Simulation summary

Within hybrid DFT (HSE06), ordered Ta<sub>0.5</sub>Nb<sub>0.5</sub>NiAl<sub>2</sub> (010) [Cm, #8] (9.4 Å film) (remark: doubtful: it includes the strain energy of another functional's geometry) is found to have a surface energy of 1.9 J/m².